According to r2SCAN, Zr3Fe2Au (P4/mmm) (remark: doubtful: it includes the strain energy of another functional's geometry) has a ΔEf of -0.2 eV/atom.

According to PBEsol, a neutral Sc vacancy (site 3 of 4) in Sc4HfTiO10 (Cm) (48-atom cell) has a calculated widest gap in the density of states around EF of 2.855 eV and a calculated HOMO-LUMO energy gap ΔEHL of 0.000 eV.

According to HSE06, LiNbO3-type MgTiO₃ (112̄0) (10.1 Å slab) has an E_vac − E_CBM of 3.5 eV.

At the PBEsol level, tetragonal B₄CO₄ (110) (I4̄) (4.0 Å slab) shows an E_vac − E_CBM of 4.0 eV.

At the HSE06 level, orthorhombic Mg₃HgTe₂Se₂ (Cmm2) shows a ΔEf of -1.0 eV/atom.

At the r²SCAN+SOC level, a La substitutional on Sr (12-fold site) in monoclinic Sr₃Pt₄Ge₂ (C2/m) (on 1 of 9 sublattice sites) shows a DOS within ~0.4 eV of EF of 0.400 states/eV per atom.

According to optB88-vdW, the (101) surface of Hf5TaFe4 (P4/mmm) (9.2 Å film) has a WF of 3.5 eV.

According to PET-OMat-S (machine-learned potential), YbPt2B (P6222) has a ΔEf of -1.0 eV/atom.

At the r2SCAN level, rhombohedral Hf₅ZrVN₇ (R3m) (remark: not the ground state; doubtful) shows a DOS within ~0.4 eV of EF of 0.393 states/eV per atom.

At the PBEsol level, Hf substituting for W (site 1 of 2) in W2Ru3Ir3 (P-6m2) (1 in 6) shows a DOS within ~0.4 eV of EF of 0.735 states/eV per atom.

At the r2SCAN level, tetragonal ZrTi₂MoGe₂ (P4mm) shows a V/N of 17 Å³ per atom.

At the HSE06 level, a Cr substitutional on Zn in stannite Cu₂ZnSnS₄ (on 1 of 5 sublattice sites) (remark: doubtful: it includes the strain energy of another functional's geometry) shows a substitution energy E_sub of 0.5 eV.